With HSE06 on r²SCAN geometries, we obtain for an O atom (bonded to 1 In, 1 Ga and 1 Zn; to 1 In, 1 Ga and 2 Zn without the defect; 2.49 Å from the defect) at an O vacancy (charge +2; the missing O was bonded to 2 In and 1 Ga; nearest metals In at 2.4 Å, In at 2.5 Å, Ga at 2.9 Å, Ga at 3.0 Å and Zn at 3.1 Å) in low-density amorphous structure of InGaZnO4 at 5.53 grams per cubic centimetre (remark: such values missed their lab check; a learned potential made the glass) an oxygen-17 quadrupolar coupling C_Q of 4.58 MHz.

With LAK on r²SCAN geometries, we obtain for an O atom (neighbours Ga at 1.90 Å (which has 3 O), Zn at 1.94 Å (4 O), In at 2.13 Å (5 O); 1.94 Å from the defect) at an O vacancy (charge 0; the missing O was bonded to 2 In, 1 Ga and 1 Zn; nearest metals Ga at 1.6 Å, In at 1.7 Å, Zn at 2.1 Å, In at 2.5 Å and In at 3.5 Å) in amorphous In-Ga-Zn oxide (In:Ga:Zn = 2:3:1) (remark: such values missed their lab check; a learned potential made the glass) an oxygen-17 quadrupolar coupling C_Q of 4.22 MHz and a η (EFG) of 0.57.

With r²SCAN+rVV10//rev-vdW-DF2, we obtain for Ti(N(CH3)2)2 adsorbed on Si-terminated TiSi(210) (axes b < c < a) (remark: the same calculation in rev-vdW-DF2 missed its lab check) a formation energy (reference phases: Ti(s), CH4(g), NH3(g), H2(g)) of 1.66 eV.

With PBEsol on rescaled r²SCAN geometries, we obtain for a free-standing (111) nanofilm (thickness 0.22 nm) of cubic Rh in Fm-3m (1 atomic layer, 300 K, current along [1-21]) (remark: not checked against measurements) a ballistic conductance per width G/W at -0.2 eV relative to the Fermi level of 9.43 G₀/nm, a ballistic conductance per width G/W at -0.1 eV relative to the Fermi level of 9.39 G₀/nm, a ballistic conductance per width G/W at +0.1 eV relative to the Fermi level of 9.51 G₀/nm and a ballistic conductance per width G/W at +0.2 eV relative to the Fermi level of 8.89 G₀/nm.